Calculated properties

At the PBEsol level, Ga5N4P (Imm2) shows a lowest Γ-point phonon frequency excluding acoustic modes (imaginary reported as negative) of 100.1 cm-1.
According to LDA, InHfSc2C (P4/mmm) has a D(E) averaged from about 0.2 eV below to about 0.2 eV above E_F of 0.400 states/eV per atom.
At the PBEsol level, Ga2ZnMgSr (I-4m2) (ε_biax = +0.75% in the (110) plane) (remark: without LO-TO splitting) shows an ω_max(Γ) of 245 cm-1.
According to PBEsol, TiRh2 (Cmmm) (+0.5% biaxial strain in the (001) plane) has a D(E) averaged from about 0.2 eV below to about 0.2 eV above E_F of 0.694 states/eV per atom, a strain energy per atom of 0.778 meV per atom and a mean in-plane stress σ_∥ (positive = tensile) of 1.686 GPa.
At the SCAN level, BiTa2Cs3O9 (P-3m1) shows a calculated energy band gap of 0.87 eV.
According to optB86b-vdW, LiSi2Sb3 (Imm2) has a cell volume per atom of 28.1 A^3/atom.
At the PET-MAD-S 1.6 (machine-learned potential) level, Ba2Cd2Cu4ZnHg (C222) shows an arithmetic mean of the Voigt and Reuss shear moduli of 16.16 GPa, a Young's modulus (Voigt–Reuss–Hill average) of 43.97 GPa, a highest zone-center phonon frequency of the computed cell of 163.9 cm-1, a formation energy referenced to the I-4m2 phases of BaCdCu2Zn and BaCdCu2Hg of -3.004 meV per atom, a Poisson's ratio (Hill) of 0.361 and a longitudinal sound velocity v_l (polycrystalline) of 3.119 km s⁻¹.
According to r²SCAN, SnMnLi2Se4 (I-4) (ε_biax = -3% in the (001) plane) has a cell volume per atom of 24.9 A^3/atom.